ordered Li3As0.5Sb0.5 [P-6m2] by HSE06 hybrid DFT => average volume per atom 18 Å3/atom
MgAl2HfO6 [R3] by SevenNet-l3i5 (machine-learned potential) => bulk modulus B 179 GPa
TaNb2Si6 [I2_12_12_1], I212121 ordering, 67% unlike pairs by DFT (PBEsol) => polycrystalline longitudinal sound velocity 7.538 km s⁻¹, isotropic aggregate VS 4.669 km s⁻¹, θD from elastic constants 630.6 K
hexagonal Mn3Ge, +0.75% axial strain in the [0001] direction by MS-PBEl => theoretical Eg 0.0 eV [experiment: unstrained Mn3Ge (phase not stated): band gap 0 eV (a metal, no gap)]
Hf2TiMoO8 [C2/m] by PET-OMat-S (machine-learned potential) => lowest zone-center optical phonon frequency (negative if imaginary) -160.0 cm^-1
Ag3Pd5 [C2/m], C2/m ordering, 54% unlike pairs by r²SCAN+D3(BJ) (remark: doubtful: it includes the strain energy of another functional's geometry) => total-energy difference E − E(ordered Imm2) -0.890 meV atom⁻¹
GdZn2Ge2 [I4/mmm] by PET-OMat-S (machine-learned potential) => GH 11.71 GPa, Hill-averaged Young's modulus 33.14 GPa, c11 133.6 GPa, c12 34.25 GPa, c13 38.70 GPa, c33 99.08 GPa
ScGaWO6 [P-31c] by DFT-LDA => electron band mass 0.88 mₑ
CdHfN2 [I4_1/amd] by WC => average volume per atom 13 Å3/atom
CsYHgSe3 [Cmcm] by DFT (PBEsol) => electron band mass 0.21 mₑ
Rb2N2F [C2/m] by DFT (PBEsol) => formation energy per atom -1.2 eV per atom
Ba4MgIn3 [R-3m] by HSE06 hybrid DFT => formation energy per atom -0.4 eV per atom
Ti2Hf2O7 [C2/m] by DFT (PBEsol) (remark: doubtful: it relaxed to a cell whose proportions differ from the given one's by over 8%) => formation energy per atom -3.1 eV per atom
BaSrHgGe [F-43m], cell parameters taken from BaSrHgSn by sX-LDA (remark: doubtful: the gap is so narrow that the bands may be crossed or inverted) => theoretical minimum direct band gap 0.467 eV
NiCr2SnO6 [R3], under biaxial strain of +1.5% in the (11-20) plane by DFT (PBEsol) => net magnetization 0.4 μB per atom
KNa2Cl3 [P-3m1] by PET-OMAD-S (machine-learned potential) => bulk modulus B 22 GPa